## K2Zr(NH2)6 (R-3c)
DFT (r2SCAN) results
K: 24.5 GPa

## InGaAlSb3 (Imm2)
r2SCAN+rVV10 results
K: 52.8 GPa

## Co1 Pd2 Te2 (Ibam, orthorhombic)
DFT (r2SCAN) results
K: 96.1 GPa

## Ca3 O1 Se2 (C2/c, monoclinic)
DFT (r2SCAN) results
K: 49.9 GPa

## Rh2 Sb1 Sn1 Sr1 (P4/nmm, tetragonal)
DFT (r2SCAN) results
K: 92.9 GPa

## As4 La2 O9 (P1̄, triclinic)
DFT (r2SCAN) results
K: 23.9 GPa

## Se7 Sr5 (P1̄, triclinic)
r2SCAN+rVV10 results
K: 36.4 GPa

## Ba5 Bi3 O11 (Amm2, orthorhombic)
DFT (r2SCAN) results
K: 72.7 GPa

## hilgardite-type Sr₂B₅O₉Cl
DFT (r2SCAN) results
K: 71.8 GPa

## Cu2 Ge1 Hg1 S2 Se2 (C2, monoclinic)
DFT (r2SCAN) results
K: 69.3 GPa

## Ba2 Ga1 S5 Sc1 (Cmc2₁, orthorhombic)
r2SCAN+rVV10 results
K: 48.9 GPa

## Al1 Co3 Hf2 (P6₃/mmc, hexagonal)
DFT (r2SCAN) results
K: 159 GPa

## Bi2 O5 Sn1 (Pnma, orthorhombic)
DFT (r2SCAN) results
K: 52.9 GPa

## Ba3 In1 O1 (Pm3̄m, cubic)
r2SCAN+rVV10 results
K: 36.2 GPa

## CH₇N₇O₄ (P1̄, triclinic)
r2SCAN+rVV10 results
K: 16.2 GPa

## Ca₅V₃O₁₂Cl apatite
DFT (r2SCAN) results
K: 71.8 GPa